## HfZr4TiSi4 (P4/m), (100) surface, ending in Si over Zr, Zr, Si and Ti
DFT-r2SCAN results
electron work function: 3.94 eV

## olivine-type Mg₂SiS₄ (Pnma, orthorhombic), N-for-S substitution (N_S), Wyckoff site 4c, atomic coordinates 0.07, 0.25, 0.74
r2SCAN with HSE06 band edges results
remark: further charges may be stable
(0/-1) level relative to the valence band maximum: 0.94 eV
(0/-1) level's depth below the conduction band minimum: 3.08 eV

## monoclinic HfO2 (P21/c), Sn on Hf's site next to interstitial F
DFT-HSE06 results
remark: Sn_Hf–F_i can rearrange into a lower defect; shallow levels aren't counted
most negative stable charge state: -3 e

## alpha-quartz SiO2 (P3221), Hf on Si's site next to a vacancy of Si
DFT-r2SCAN results
remark: the host may rearrange around Hf_Si–v_Si(-1); Hf_Si–v_Si can rearrange into a lower defect
(0/-1) level relative to the valence band maximum: 1.54 eV

## arsenic pentafluoride (I4/m, tetragonal), F vacancy (V_F)
DD-RSH-CAM results
remark: By its imaginary polar vibration the perfect crystal would distort at 0 K, and these numbers are for the undistorted form
(+1/-1) level relative to the valence band maximum: 7.62 eV
(+1/-1) level's depth below the conduction band minimum: 3.81 eV

## Mo₂ZnO₇ (P2₁, monoclinic), O vacancy (V_O), Wyck. 2a, frac. coords. 0.25 0.79 0.41
r2SCAN with HSE06 band edges results
remark: From another starting structure this defect rearranged the whole cell, so a lower form exists, its energies are upper limits, and its levels may be wrong
ZPL (h⁺ capture at q = +1): 2.86 eV
reorganization energy for hole capture by the q = +1 defect: 1.11 eV
mean phonon energy ħω for hole capture at q = +1: 82 meV
lower bound on the electron–phonon coupling strength (Huang–Rhys S) for hole capture at defect charge +1: 13.5
classical barrier ΔEb for non-radiative hole capture in the +1 charge state: 0.70 eV
PL band maximum ħω_max for radiative capture of a VBM hole in charge state +1: 1.75 eV

## Al₃CuAs₂Se₂ (P4̄m2, tetragonal), O-for-As substitution (O_As)
r2SCAN with HSE06 band edges results
unpaired-electron count n_unp at a net charge of +1: 0.00
unpaired-electron count n_unp at a net charge of 0: 1
unpaired-electron count n_unp at a net charge of -1: 0.00

## Cr₃In₂O₈ (100) surface (C2/m, monoclinic), terminated by In over 2 O
DFT-r2SCAN results
surface formation energy: 1.40 J m-2